1. trigonal Hf3ZrN2 (P-3m1, #164), point defect O_N (next to 6 Hf), 1 out of 12: optPBE-vdW electronic density of states near the Fermi level (within about 0.4 eV) 0.659 states/eV per atom
2. cubic ZrN, vanadium-on-Zr substitution, dopant: V, 6.25%: DFT-PBEsol electronic density of states near the Fermi level (within about 0.4 eV) 0.341 states/eV per atom, DOS spin polarization near EF 4.67 %, net magnetic moment of the simulation cell (spin only) 1.073 μ_B, maximum local spin moment 1.009 μ_B
3. trigonal Nb2MoSe2Te4 (P3m1, #156), point defect Cl_Se (site 1 of 2), 1 out of 8: MS-B86bl (remark: doubtful: the cells may differ in a second way, such as a distortion that only some of them made, so their differences needn't come from the stated change) electronic density of states near the Fermi level (within about 0.4 eV) 0.693 states/eV per atom
4. rhombohedral Sr5InAl8 (R-3m, #166): DFT (r2SCAN) electronic density of states near the Fermi level (within about 0.4 eV) 0.416 states/eV per atom
5. monoclinic GeAs5 (C2/m, #12): hybrid DFT (HSE06) electronic density of states near the Fermi level (within about 0.4 eV) 0.354 states/eV per atom
6. Nb2Mn3Rh (P63/mmc), neutral Mn vacancy, 36-atom cell: DFT-PBEsol electronic density of states near the Fermi level (within about 0.4 eV) 1.156 states/eV per atom
7. monoclinic Mg3InLa2PtLi (Cm, #8): hybrid DFT (HSE06) electronic density of states near the Fermi level (within about 0.4 eV) 0.511 states/eV per atom
8. hexagonal ZrWN2 (P-6m2, #187), point defect Ti_Zr, 1 out of 8: DFT (r2SCAN) electronic density of states near the Fermi level (within about 0.4 eV) 0.371 states/eV per atom
9. hexagonal MgAg6Bi (P-6m2, #187): DFT-PBEsol electronic density of states near the Fermi level (within about 0.4 eV) 0.330 states/eV per atom
10. hexagonal YRh3Sn2 (P6mm, #183), neutral point defect Rh_Sn, supercell of 36 atoms: hybrid DFT (HSE06) electronic density of states near the Fermi level (within about 0.4 eV) 0.376 states/eV per atom
11. cubic Nb6FeRh (Pm-3, #200), neutral point defect Fe_Rh, supercell of 32 atoms: DFT-PBEsol electronic density of states near the Fermi level (within about 0.4 eV) 0.870 states/eV per atom
12. SrMgCu2 (P63/mmc), neutral Mg-on-Cu antisite, 32-atom cell: SG4 electronic density of states near the Fermi level (within about 0.4 eV) 0.488 states/eV per atom
13. A15 Ti3Au, point defect Ni_Au, dopant: Ni, 25%: TASK electronic density of states near the Fermi level (within about 0.4 eV) 0.960 states/eV per atom
14. hexagonal SrPdTe (P-6m2, #187): r2SCAN+SOC electronic density of states near the Fermi level (within about 0.4 eV) 0.117 states/eV per atom
15. orthorhombic Pt6Ir4AlCo (Amm2, #38): DFT (r2SCAN) (remark: not the ground state) electronic density of states near the Fermi level (within about 0.4 eV) 0.980 states/eV per atom, DOS spin polarization near EF -5.57 %, maximum local spin moment 2.176 μ_B
16. modified-fluorite RuO2, point defect Bi_Ru, dopant: Bi, 12.5%: vdW-DF3-opt1 electronic density of states near the Fermi level (within about 0.4 eV) 0.591 states/eV per atom
17. orthorhombic AuAg14Bi (Amm2, #38), neutral point defect V_Ag (site 3 of 7), supercell of 32 atoms: hybrid DFT (HSE06) electronic density of states near the Fermi level (within about 0.4 eV) 0.256 states/eV per atom
18. monoclinic HfNbTa6C4 (Cm, #8): rev-vdW-DF2 electronic density of states near the Fermi level (within about 0.4 eV) 0.429 states/eV per atom
19. tetragonal WRuNi2 (P4/mmm, #123), neutral point defect H_i, supercell of 32 atoms: BEEF-vdW electronic density of states near the Fermi level (within about 0.4 eV) 0.734 states/eV per atom
20. Nb5V3C3N5 (P3m1), O substituting for N (site 3 of 5), 20% O: v2-sregTM electronic density of states near the Fermi level (within about 0.4 eV) 0.396 states/eV per atom
21. hexagonal TiS (P-6m2, #187), point defect Au_Ti, 1 out of 18: SG4 electronic density of states near the Fermi level (within about 0.4 eV) 0.429 states/eV per atom
22. Ta2NbMoS8 (Pmm2), Br substituting for S (next to 2 Mo and 1 Ta), 1 in 16: HSE06+D3(BJ) electronic density of states near the Fermi level (within about 0.4 eV) 0.307 states/eV per atom
23. 6R-TaSe2: r2SCAN+rVV10 electronic density of states near the Fermi level (within about 0.4 eV) 0.535 states/eV per atom
24. triclinic TiMo2NbC4 (P-1, #2): hybrid DFT (HSE06) electronic density of states near the Fermi level (within about 0.4 eV) 0.215 states/eV per atom